{"compound": "monoclinic HfO2", "space_group": "P21/c", "system": "F_i–Nb_Hf complex, charge +1, spin 1/2, about C1 symmetry, nucleus: Hf with 7 O at 2.06 to 2.27 Å and 1 F at 2.23 Å, 2.2 Å from the atom with the most spin", "method": "HSE06", "remark": "the isotropic part lacks core polarization", "isotropic ¹⁷⁷Hf hyperfine coupling a [MHz]": -8.58, "axial ¹⁷⁷Hf hyperfine coupling b (A∥ = a + 2b) [MHz]": 1.08}